Calculated properties

[DFT-r2SCAN] Cl substituting for Si at the B20 CoSi(001)/Ti-terminated TiN(111) coincidence interface, solute replacing the most open Si atom, one per 1.15 nm², 6:15 surface-cell coincidence, 0° rotation, strain on TiN 1.5% and -2.4% (remark: not checked against measurements; an idealized interface, with no sites tried inside the TiN; may not be fully relaxed; the host has moments that may be an artifact; the interface was relaxed in a higher electronic state): segregation energy from a substitutional site in bulk CoSi (negative if bound) = -2.75 eV
[r2SCAN+rVV10//rev-vdW-DF2] the reaction cyclo[CCHCHCHCHCH]* → cyclo[CCCHCHCHCH]* + H* on Si-terminated Mo3Si(110) (remark: the same calculation in rev-vdW-DF2 missed its lab check): activation barrier from the adsorbed reactant = 0.85 eV
[HSE06-D3(BJ)//r2SCAN+rVV10] amorphous SiO2 film surface with an areal OH density of 4.1/nm², tetrakis(dimethylamido)hafnium adsorbed on a full inhibitor layer of CF3COOH (bound by CF3COOH + OH* → C2O2F3* + H2O; 3.4 per nm²), supercell area of 1.45 nm² (remark: not checked against measurements; one patch of a glass that a learned potential made; the slab has a lower form): molecular adsorption energy (negative if bound) = -0.36 eV
[DFT-r2SCAN] rhombohedral barium titanium oxide, aluminum substitutional on barium (remark: this charge state isn't settled): distance from the Al atom to its nearest neighbour, O (charge 0) = 1.82 Å, displacement of the Al atom from the lattice site (charge 0) = 1.38 Å
[DFT-r2SCAN] Pca2_1 HfO2:(Al,Si) with 6.25% Al and 3.12% Si on the cation sublattice and 1.56% charge-compensating V_O on the O sublattice, stress-free, one Hf29Al2SiO63 SQS, homogeneous ferroelectric reversal along the tetragonal-mediated path (remark: not checked against measurements; the tetragonal structure is distorted): switching barrier = 63.5 meV per formula unit, energy of the reversed state relative to the start, with the dopants left in place = 52.5 meV per formula unit, spontaneous polarization (half the charge switched along c) = 35.4 μC/cm²
[ωB97X-D3(BJ)] gas-phase reaction HfCl4 + cyclo[CH2SiH2CH2SiH2] → Hf(CH2SiH2CH2SiH2Cl)Cl3, second reactant: a molecular model of a carbosilane ring of two Si; surface modeled: a low-k organosilicate (remark: another of the model's groups binds in the highest saddle, which may lie too low): activation entropy at 298 K and 1 bar (from separated reactants, singlet path) = -176.8 J/(mol K), zero-point contribution to the activation enthalpy (from separated reactants, singlet path) = 6.4 kJ/mol
[r2SCAN on r2SCAN+rVV10 geometries] bare GaAs (110) substrate, surface As atom (bonded to Ga, and to 2 O of the adsorbate; 1.4 Å above the adsorbate-free surface's top heavy atom) beside reacted O3 (split into O2 (on As and Ga) and O (on Ga)), adsorbed at an areal density of 0.74/nm² (remark: other products may be lower; less sure, as electrons probably drifted into a level that the hole pulls down): Bader charge of As (with the core hole, counting its charge) = 0.68 e
[DFT-r2SCAN] amorphous gallium-zinc oxide (2:1 Ga:Zn), H atom (neighbours Ga at 1.64 Å (which has 3 O), Ga at 1.87 Å (4 O); nearest O at 2.50 and 2.59 Å) at an O vacancy holding one H (charge +1; as H on metal; the missing O was bonded to 3 Ga; nearest metals Ga at 1.8 Å, Ga at 2.0 Å, Ga at 2.3 Å, Ga at 3.3 Å and Zn at 3.4 Å) (remark: such values missed their lab check, which had only other elements; a learned potential made the glass): quadrupole coupling C_Q of ²H = 0.079 MHz, field-gradient asymmetry η = 0.22
[rev-vdW-DF2] CH2CCHC(CH2)O(ads) → CH2CCHCCH2(ads) + O(ads) on Si-terminated PtSi(011) (axes b < a < c) (remark: not checked against measurements; the surface itself rearranges): reaction energy (each species adsorbed separately) = 0.40 eV
[r2SCAN-D4//ωB97X-D3(BJ)] gas-phase DEA reaction CHFBrI + e⁻ → CHFBr⁻ + I (remark: not checked against measurements): thermochemical threshold energy at 0 K = 0.77 eV
[PBEsol on HSE06 geometries] bixbyite In2O3 (space group Ia-3), Mg on In's site next to a vacancy of In, charge -1, spin 1/2, on the In site with 6 O at a mean 2.18 Å and the In site with 6 O at a mean 2.19 Å, about C1 symmetry, nucleus: O with 1 O at 1.31 Å and 1 In at 2.47 Å, with the most spin (remark: the sign means little, as η is near 1): quadrupole coupling eQVzz/h of ¹⁷O = 13.5 MHz
[optB88-vdW//r2SCAN+rVV10] amorphous HfO2 film surface with an areal OH density of 6.7/nm², inhibitor layer of chlorotrimethylsilane (bound by SiMe3Cl + H* → SiC3H9* + HCl), supercell area of 1.19 nm² (remark: r2SCAN+rVV10 missed its lab check on layers' densities and losses; one patch of a glass that a learned potential made): reaction energy per added molecule (from 0 to 0.8 per nm²) = -0.38 eV, reaction energy per added molecule (from 0.8 to 1.7 per nm²) = -0.44 eV, reaction energy per added molecule (from 1.7 to 2.5 per nm²) = -0.15 eV, reaction energy per added molecule (from 2.5 to 3.3 per nm²) = 0.05 eV
[ωB97M-V/SMD//B3LYP-D4 with no outer waters] the aqueous equilibrium [WO2(C3H3O4)(OH)(H2O)] + C3H4O4 ⇌ [WO2(C3H3O4)2(H2O)] + H2O, ligand, in any protonation state: malonate (remark: not checked against measurements, and ωB97M-V/SMD's mean absolute error on binding constants is 8.1 log units): log10 of the equilibrium constant at 25 °C = -4.0, standard Gibbs energy of reaction at 25 °C = 23.0 kJ/mol
[DFT-HSE06] indium gallium zinc oxide (InGaZnO4) (space group No. 10), oxygen–hafnium defect pair (O_{i}–Hf_{In}), Ga and Zn ordered in rows, charge 0, spin 1/2, on the In site with 6 O at a mean 2.19 Å, about Cs symmetry, nucleus: Hf with 7 O at 2.08 to 2.19 Å, part of the defect, 2.08 Å from the atom with the most spin (remark: this charge is never the stable one): net spin on the atom (in its Voronoi cell) = -0.019 electrons, net s spin on the atom (in its PAW sphere) = -0.001 electrons, net p spin on the atom (in its PAW sphere) = -0.001 electrons, net d spin on the atom (in its PAW sphere) = -0.018 electrons
[DFT (LDA)] Ruddlesden-Popper Sr3Hf2O7, (001) film at +2% biaxial strain, space group Cmc21, the ideal Ruddlesden-Popper cell's axes a ≤ b, single domain at 0 K and fixed strain (remark: not checked against measurements): lowest principal static permittivity = 15.9, middle principal static permittivity = 25.4, highest principal static permittivity = 42.2
[PBEsol on HSE06 geometries] diamond cubic Si (space group Fd-3m), Zn on Si's site next to a vacancy of Si, charge -2, spin 1, about C3v symmetry: net spin on all the Si atoms = 1.97 electrons, net spin on all the Zn atoms = 0.03 electrons
[ωB97M-V//r2SCAN+rVV10] BF3/H:4H-SiC(0001), with each top-layer Si bonded to a single H, adsorbed without dissociation, 1.02/nm² (remark: not checked against measurements): adsorption energy (negative if bound) = -0.18 eV
[DFT-HSE06] oxygen vacancy in an O-excess (6.2 nm⁻²) stack of amorphous Al2O3 between Mo(110) electrodes, interface 2, a-Al2O3 side, 3.9 Å from the electrode's surface plane, site bonded to 3 Al, 8.9×10¹³ /cm² (remark: one site in one model; includes a wider rearrangement of the stack; not checked against measurements): formation energy at the electrode's Fermi level (against O2 molecules) = 5.34 eV, scavenging energy to move this site's O into the electrode (negative if favourable) (between the electrode's inner atoms) = 4.65 eV, energy to move this site's O to the nearer interface (negative if favourable) = 1.44 eV
[transition-state theory with Eckart tunneling on ωB97M-V//ωB97X-D3(BJ)] vapor-phase oxidative addition (OA) step Ru(CO)3 + N2H4 → Ru(NH2)2(CO)3 (remark: this method missed its lab check on rates; spin-contaminated; a lower saddle may exist; may be far slower at low pressure): log10 of the reaction probability per collision (100 °C, high-pressure limit) = -6.3, log10 of the reaction probability per collision (200 °C, high-pressure limit) = -6.2, log10 of the reaction probability per collision (300 °C, high-pressure limit) = -6.1, log10 of the reaction probability per collision (400 °C, high-pressure limit) = -6.0
[LAK on r2SCAN geometries] amorphous indium-zinc oxide (1:3 In:Zn), 81 O atoms, pristine, quenched model 2 (remark: such values missed their lab check; a learned potential made the glass): mean size of the quadrupole coupling C_Q of ¹⁷O (over all) = 2.21 MHz, mean size of the quadrupole coupling C_Q of ¹⁷O (over the 5 bonded to 3 metals) = 3.84 MHz, mean size of the quadrupole coupling C_Q of ¹⁷O (over the 67 bonded to 4 metals) = 2.11 MHz, mean size of the quadrupole coupling C_Q of ¹⁷O (over the 9 bonded to 5 metals) = 2.06 MHz
[PBE0-D3(BJ)//ωB97X-D3(BJ)] appearance of Br⁺ from gaseous VO2Br under electron impact (co-products: VO2 + 2 e⁻) (remark: not checked against measurements): thermochemical threshold energy at 0 K = 15.30 eV
[HISS] a regular Si-O bond near the interface of amorphous SiO2 on amorphous InGaZnO4, 0.4 Å into the amorphous InGaZnO4 from interface 1, total charge 0, reaction: Si-O + H2 → Si-H + H-O (remark: one path at one site in one model; not checked against measurements): energy of the initial state relative to the neutral site alone and H2 in the gas = 0.97 eV, energy of the transition state relative to the neutral site alone and H2 in the gas = 2.86 eV, energy of the final state relative to the neutral site alone and H2 in the gas = 0.93 eV
[r2SCAN+rVV10] polar orthorhombic (Pca21) ZrO2 with Gd on 6.25% of the cation sites and F on 3.12% of the anion sites, unstressed, disorder represented by a single Zr30Gd2O62F2 quasirandom cell (remark: not checked against measurements): lattice constant a = 5.293 Å, lattice constant b = 5.088 Å, lattice constant c = 5.113 Å
[ωB97M-V//ωB97X-D3(BJ)] dissociative attachment process e + WO2F2 → F⁻ + WO2F in the gas phase (remark: not checked against measurements): thermochemical threshold energy at 0 K = 2.69 eV